DFT results

Compound	Space group	System	Method	Remark	net magnetic moment μ [Bohr magnetons per atom]
GaIrRuV	F-43m, #216	-	BEEF-vdW	-	0.25
(100) MnSrSb2 surface	P4/nmm, #129	6.5 Å thick film	DFT-HSE06	not the ground state	0.84
Co3Fe2	-	(0001)-oriented film, around 8 Å thick, {111} surface in the parent cubic setting, substitutional Pd on the outermost Co sites	optB88-vdW	-	1.85
Co3AuSn2	P-3m1	(10-10) surface, 3.7 Å film	DFT-r2SCAN	-	0.98
RhIrCo2Y2	C2/m, #12	-	DFT-PBEsol	not the ground state	0.23
(100) AlPd8Fe2 surface	C2/m, #12	6.6 Å thick film	PBEsol+SOC	-	0.76
TiAu3Zn3	R-3	(0001) surface, 12.0 Å film	DFT-HSE06	-	0.16
SnTiZr	-	(001)-oriented film, slab thickness of about 8 Å, surface indexed in the ordered cell	DFT-PBEsol	-	0.15
Sr2CuP2O8	C2/m	(001) surface, 6.3 Å film	optB88-vdW	not the ground state	0.08
CdI2-type cobalt(II) bromide	-	freestanding sheet, 2-layer-thick film	DFT-r2SCAN	-	1.00
Fe2CoGe	F-43m	(110) surface, 6.0 Å film	DFT-HSE06	-	1.90
(110) Al5Ni2Co2Ru surface	P4mm, #99	4.1 Å thick film	DFT-PBEsol	-	0.08